Simulation summary

LaB2C [Pbam, no. 55] / DFT (r2SCAN) / average Bader charge of La: 1.50 e / average Bader charge of B: 0.47 e / average Bader charge of C: -2.45 e
Pb2InI5 [I4/mcm, no. 140] / r2SCAN+rVV10 / average Bader charge of Pb: 1.02 e / average Bader charge of In: 0.70 e / average Bader charge of I: -0.55 e
Ca3PaPu2N6 [C2/m] / DFT (r2SCAN) / average Bader charge of Ca: 1.45 e / average Bader charge of Pa: 2.44 e / average Bader charge of Pu: 1.91 e / average Bader charge of N: -1.77 e
Rb2AsO3F [Pnma, no. 62] / DFT (r2SCAN) / average Bader charge of Rb: 0.89 e / average Bader charge of As: 2.75 e / average Bader charge of O: -1.26 e / average Bader charge of F: -0.76 e
NbRu6Al5 [Immm, no. 71] / DFT (r2SCAN) / average Bader charge of Nb: 1.37 e / average Bader charge of Ru: -1.89 e / average Bader charge of Al: 2.00 e
GdAl3 [R-3m, no. 166] / DFT (r2SCAN) / average Bader charge of Gd: 1.15 e / average Bader charge of Al: -0.38 e
Sr2Au3Ga4Ge [P-4m2, no. 115] / DFT (r2SCAN) / average Bader charge of Sr: 1.43 e / average Bader charge of Au: -1.17 e / average Bader charge of Ga: 0.27 e / average Bader charge of Ge: -0.42 e
Bi2ZnO6 [P-31m] / DFT (r2SCAN) / average Bader charge of Bi: 2.57 e / average Bader charge of Zn: 1.45 e / average Bader charge of O: -1.10 e